{"formula": "sapphire (Al2O3)", "case": "Ga–O complex (Ga_Al–O_i), charge +1, spin 1/2, about C1 symmetry, nucleus: O with 1 O at 1.32 Å and 1 Al at 1.77 Å, part of the defect and with the most spin", "xc": "PBEsol on HSE06 geometries", "a_iso(¹⁷O) [MHz]": -18.2, "¹⁷O anisotropic hfi parameter (A∥ − a)/2 [MHz]": -79.8, "electric quadrupole interaction constant eQV_zz/h of O-17 [MHz]": 14.0, "∫(ρ↑ − ρ↓) dV over the atom's Voronoi cell [electrons]": 0.437}
{"formula": "monoclinic HfO2", "case": "C–Sc complex (C_O–Sc_Hf), charge +1, spin 1, on the O site with 3 Hf at a mean 2.08 Å, about C1 symmetry, nucleus: O with 4 Hf at 2.11 to 2.26 Å, 2.56 Å from the atom with the most spin", "xc": "DD-PBE0 on HSE06 geometries", "remark": "the ground state is unsure", "a_iso(¹⁷O) [MHz]": -7.54, "¹⁷O anisotropic hfi parameter (A∥ − a)/2 [MHz]": -2.20, "∫(ρ↑ − ρ↓) dV over the atom's Voronoi cell [electrons]": 0.031}
{"formula": "wurtzite ZnO", "sg": "P63mc", "case": "S on O's site next to a vacancy of Zn, charge +1, spin 1/2, about C1 symmetry, nucleus: O with 4 Zn at 1.93 to 2.01 Å, 3.7 Å from the atom with the most spin", "xc": "PBEsol on HSE06 geometries", "a_iso(¹⁷O) [MHz]": -6.64, "¹⁷O anisotropic hfi parameter (A∥ − a)/2 [MHz]": -4.27, "electric quadrupole interaction constant eQV_zz/h of O-17 [MHz]": -0.88, "∫(ρ↑ − ρ↓) dV over the atom's Voronoi cell [electrons]": 0.027}
{"formula": "HfZrO4", "sg": "Pc", "case": "Y on Hf's site, polar orthorhombic phase, Hf and Zr in alternate (001) planes, charge +1, spin 1, about C1 symmetry, nucleus: O with 2 Hf at 2.14 to 2.20 Å, 1 Zr at 2.32 Å and 1 O at 2.36 Å, with the most spin", "xc": "DD-PBE0 on HSE06 geometries", "remark": "a lower, rearranged state exists; the defect's images may have set the spin's place", "a_iso(¹⁷O) [MHz]": -24.5, "¹⁷O anisotropic hfi parameter (A∥ − a)/2 [MHz]": -47.8, "electric quadrupole interaction constant eQV_zz/h of O-17 [MHz]": -9.57, "∫(ρ↑ − ρ↓) dV over the atom's Voronoi cell [electrons]": 0.620}
{"formula": "m-ZrO2", "case": "C–Ga complex (C_O–Ga_Zr), charge +2, spin 1/2, on the O site with 3 Zr at a mean 2.09 Å, about C1 symmetry, nucleus: O with 1 Ga at 1.93 Å and 3 Zr at 2.14 to 2.29 Å, 3.07 Å from the atom with the most spin", "xc": "HSE", "a_iso(¹⁷O) [MHz]": -11.2, "¹⁷O anisotropic hfi parameter (A∥ − a)/2 [MHz]": -2.35, "electric quadrupole interaction constant eQV_zz/h of O-17 [MHz]": -2.66, "η_EFG": 0.05, "∫(ρ↑ − ρ↓) dV over the atom's Voronoi cell [electrons]": 0.014, "atomic s spin population ρ_s (PAW sphere) [electrons]": 0.001}
{"formula": "monoclinic Ga2O3", "case": "substitutional Ti on the Ga site (Ti_Ga), charge 0, spin 1/2, on the Ga site with 6 O at a mean 2.00 Å, about Cs symmetry, nucleus: O with 2 Ga at 1.82 to 1.93 Å and 1 Ti at 2.01 Å, 2.01 Å from the atom with the most spin, mean of 2 alike", "xc": "PBEsol on HSE06 geometries", "a_iso(¹⁷O) [MHz]": 0.68, "¹⁷O anisotropic hfi parameter (A∥ − a)/2 [MHz]": -1.81, "electric quadrupole interaction constant eQV_zz/h of O-17 [MHz]": -3.63, "∫(ρ↑ − ρ↓) dV over the atom's Voronoi cell [electrons]": 0.014}
{"formula": "periclase (MgO)", "case": "F–Ti complex (F_O–Ti_Mg), charge +1, spin 1, about C4v symmetry, nucleus: O with 5 Mg at 2.05 to 2.11 Å and 1 Ti at 2.16 Å, 2.16 Å from the atom with the most spin", "xc": "PBEsol on HSE06 geometries", "a_iso(¹⁷O) [MHz]": 2.29, "¹⁷O anisotropic hfi parameter (A∥ − a)/2 [MHz]": 2.16, "electric quadrupole interaction constant eQV_zz/h of O-17 [MHz]": -0.68, "∫(ρ↑ − ρ↓) dV over the atom's Voronoi cell [electrons]": 0.065}
{"formula": "tetragonal HfSiO4", "sg": "I41/amd", "case": "substitutional Sb on the Hf site (Sb_Hf), charge 0, spin 1/2, about D2d symmetry, nucleus: O with 1 Si at 1.62 Å, 1 Hf at 2.11 Å and 1 Sb at 2.31 Å, 2.31 Å from the atom with the most spin, mean of 4 alike", "xc": "r2SCAN on HSE06 geometries", "remark": "this charge is never the stable one; in a test radical the isotropic part was over 25% off the all-electron value", "a_iso(¹⁷O) [MHz]": -24.1, "¹⁷O anisotropic hfi parameter (A∥ − a)/2 [MHz]": -8.98}
{"formula": "c-In2O3", "case": "substitutional vanadium on the In site, charge +1, spin 1/2, on the In site with 6 O at a mean 2.19 Å, about C2 symmetry, nucleus: O with 1 V at 1.92 Å and 3 In at 2.26 to 2.31 Å, 1.92 Å from the atom with the most spin, mean of 2 alike", "xc": "r2SCAN on HSE06 geometries", "remark": "in a test radical the isotropic part was over 25% off the all-electron value", "a_iso(¹⁷O) [MHz]": -1.06, "¹⁷O anisotropic hfi parameter (A∥ − a)/2 [MHz]": -4.03}
{"formula": "h-BN", "case": "C–O complex (C_N–O_N), at the measured lattice, charge +1, spin 1/2, about Cs symmetry, nucleus: O with 3 B at 1.47 to 1.50 Å, part of the defect, 2.54 Å from the atom with the most spin", "xc": "HSE", "a_iso(¹⁷O) [MHz]": 0.34, "¹⁷O anisotropic hfi parameter (A∥ − a)/2 [MHz]": -1.07, "electric quadrupole interaction constant eQV_zz/h of O-17 [MHz]": 5.10, "η_EFG": 0.21, "∫(ρ↑ − ρ↓) dV over the atom's Voronoi cell [electrons]": 0.006, "p-orbital spin population in the atom's PAW sphere [electrons]": 0.005}
{"formula": "rutile GeO2", "case": "As–Si complex (As_Ge–Si_Ge), charge 0, spin 1/2, about C2v symmetry, nucleus: O with 1 Si at 1.78 Å, 1 Ge at 1.93 Å and 1 As at 1.95 Å, 1.95 Å from the atom with the most spin, mean of 2 alike", "xc": "DD-PBE0 on HSE06 geometries", "remark": "this charge is never the stable one", "a_iso(¹⁷O) [MHz]": -88.4, "¹⁷O anisotropic hfi parameter (A∥ − a)/2 [MHz]": -17.3, "electric quadrupole interaction constant eQV_zz/h of O-17 [MHz]": 7.83, "∫(ρ↑ − ρ↓) dV over the atom's Voronoi cell [electrons]": 0.102}
{"formula": "rutile SnO2", "sg": "P42/mnm", "case": "Cr on Sn's site, charge 0, spin 1, about D2h symmetry, nucleus: O with 3 Sn at 2.05 to 2.07 Å, 3.8 Å from the atom with the most spin, mean of 4 alike", "xc": "DD-PBE0 on HSE06 geometries", "a_iso(¹⁷O) [MHz]": -2.16, "¹⁷O anisotropic hfi parameter (A∥ − a)/2 [MHz]": -0.35, "electric quadrupole interaction constant eQV_zz/h of O-17 [MHz]": 6.54, "∫(ρ↑ − ρ↓) dV over the atom's Voronoi cell [electrons]": 0.004}